Calculated properties

- barium platinum indium germanide Ba2Pt6InGe [C2/m]: r2SCAN absorption of a small sphere in water (400 to 700 nm) 16 μm²/μm³, absorption of a small sphere in water (700 to 1350 nm) 5.9 μm²/μm³
- C20H12N2O4Pb [P-1]: r2SCAN+rVV10 elastic constant (C24) 1.1 GPa, elastic constant (C25) -1.2 GPa, elastic constant (C26) -13.6 GPa, elastic constant (C34) 5.3 GPa, elastic constant (C35) -2.5 GPa, elastic constant (C36) -0.1 GPa
- cesium potassium niobium oxide CsK2NbO4 [I-42m]: r2SCAN calculated band gap 4.5 eV
- Ag2MnP2S6 [C2/c]: r2SCAN+rVV10 field gradient Vzz (Ag) 13.2 ×10²¹ V/m², field gradient's asymmetry (Ag) 0.03, field gradient Vzz (Mn) 1.84 ×10²¹ V/m², field gradient's asymmetry (Mn) 1, quadrupole coupling size (Mn) 14.7 MHz, highest NQR line (Mn) 3.88 MHz
- cesium rubidium silver fluoride Cs4Rb3AgF8 [C2/m]: r2SCAN nearest neighbours (Ag–F) 2.54 Å, nearest neighbours (Rb–F) 2.78 Å, nearest neighbours (Cs–F) 2.87 Å
- Ce4ThN5 [I4/m]: r2SCAN nearest neighbours (Th–N) 2.53 Å, nearest neighbours (Ce–N) 2.54 Å
- magnesium manganese tantalum oxide Mg2MnTaO6 [P1]: r2SCAN+U elastic constant (C45) -3.2 GPa, elastic constant (C46) -3.0 GPa, elastic constant (C56) -2.8 GPa
- orthorhombic palladium diselenide [Pbca]: r2SCAN+rVV10 permittivity at 633 nm (ε1) 8.3, permittivity at 633 nm (ε2) 18